HSE gives a (101̄1)-oriented rhombohedral Ag₇In₆ surface (R3̄m) (14.4 Å film) (remark: doubtful: it includes the strain energy of another functional's geometry) a γ_surf of 0.5 J m-2.
vdW-DF gives a (100)-oriented tetragonal WPtCu surface (P4/nmm) (4.1 Å film) (remark: doubtful: it includes the strain energy of another functional's geometry) a γ_surf of 2.2 J m-2.
r²SCAN predicts that a (112̄0)-oriented hexagonal Hf₄GeC₂P surface (P6̄m2) (8.3 Å film) has a γ_surf of 2.3 J m-2.
MACE-MPA-0 (machine-learned potential) predicts that the (010) surface of Mg2HgSe3 (Cc) (19.1 Å film) has a γ_surf of 0.3 J m-2.
BLYP gives a (010)-oriented monoclinic Sr₂Sc₂O₅ surface (C2/m) (6.2 Å film) (remark: doubtful: it includes the strain energy of another functional's geometry) a γ_surf of 0.9 J m-2.
GAM gives a (010)-oriented monoclinic Ca₃PdCu surface (P2₁/m) (6.3 Å film) (remark: doubtful: it includes the strain energy of another functional's geometry) a γ_surf of 0.8 J m-2.
GGA-PBEsol gives a (001)-oriented orthorhombic ScHfNi surface (Pnma) (15.3 Å film) a γ_surf of 1.9 J m-2.
GGA-PBEsol predicts that the (010) surface of Ge2Sb2SeTe4 (Cm) (11.8 Å film) has a γ_surf of 0.2 J m-2.